DFT results

According to MACE-MPA-0 (machine-learned potential), Fe₂CoNi (Pmmm) has a bulk modulus of 147 GPa.
According to PBE, Cd₂Sn₃O₈ (C2/m) has a bulk modulus of 103 GPa.
According to PET-OMAD-S (machine-learned potential), In₃PAsSb (Cm) has a bulk modulus of 52 GPa.
According to PBEsol, zinc-blende AlAs (F-43m) has a bulk modulus of 72 GPa. Measurements on it find a bulk modulus of 74 GPa (zincblende).
According to PET-OMat-S (machine-learned potential), CaBe2AsP (C2/m) has a bulk modulus of 74 GPa.
According to PBE+D3(BJ), SnPtS₂Se₂ (C2/m) has a bulk modulus of 38 GPa.
At the MACE-MPA-0+D3(BJ) (machine-learned potential) level, SnSi₃Ge₂N₈ (Pm) shows a bulk modulus of 159 GPa.
According to PET-OMAD-S (machine-learned potential), Cd₃Zn₂S₂Se₃ (Cm) has a bulk modulus of 59 GPa.